## tetragonal Al2Ca3O6 [I4/mmm, tetragonal]
LDA results
directional harmonic mean hole mass ⟨1/m_h*⟩⁻¹: 1.011 m_e

## orthorhombic ordered SrSe0.8Te0.2 [Immm, orthorhombic], on the lattice of Ba5Se4Te
GW (G₀W₀@HSE06) results
calculated E_g: 3.52 eV

## CdLa3O [Pm-3m], +1% uniaxial strain along [110]
PBEsol results
remark: doubtful
density of states N(E) averaged over approximately E_F ± 0.2 eV: 0.667 states/eV per atom

## Cs2ThBrCl4I [I4mm]
PBEsol results
directional harmonic mean hole mass ⟨1/m_h*⟩⁻¹: 1.202 m_e
largest normal-mode wavenumber at the simulation cell's Brillouin-zone center: 285.2 1/cm

## tetragonal AsB2N [P-4m2, tetragonal], +1.5% biaxial strain in the (001) plane
HSE06 results
remark: without LO-TO splitting
maximum zone-center phonon frequency (no LO-TO splitting): 873 1/cm

## tetragonal Ba2CoCu2O2Se2 [I4/mmm, tetragonal]
SCAN+rVV10 results
density of states N(E) averaged over approximately E_F ± 0.2 eV: 0.249 states/eV per atom
spin polarization P close to the Fermi level: -71.15 %
max. atomic spin moment m_s: 2.487 Bohr magnetons

## cassiterite (O2Sn)
DD-r²SCANH results
calculated E_g: 3.71 eV
measured: band gap 3.6 eV (bulk)

## tetragonal Ge2Si3Sn [I-4m2, tetragonal], at 2 GPa
HSE12s results
calculated smallest direct gap: 0.693 eV